Computed values

formula & case & theory & remark & mean Bader charge of added Br bonded to 3 Ru [e] & mean Br-Ru bond distance for added Br coordinated to 3 Ru [Å] \\
\hline
Ru(10-10) surface carrying 13.1 adsorbed bromine atoms per nm², with no termination before adsorption & 0.92 nm² cell & r2SCAN+rVV10 & a rebuilt layer, which a real surface needn't reach; r2SCAN+rVV10's magnetism here may be an artefact & -0.27 & 2.559 \\